Crystal  Space group  Theory  Result
tetragonal NaLi2AsO4  I-42m, #121  HSE06 hybrid DFT  computed Eg (direct) 6.39 eV
monoclinic Mn3FeAsSe3  Cm, #8  HSE06 hybrid DFT  computed Eg (direct) 1.80 eV
triclinic SbAsTe3  P1, #1  HSE06+D3  computed Eg (direct) 0.34 eV; volumetric mass density 6.44 g/cm³; E_hull (compound itself excluded from the hull) 83 meV per atom
tetragonal BaAg2(CN)4  I4/mmm, #139  r2SCAN meta-GGA  computed Eg (direct) 2.94 eV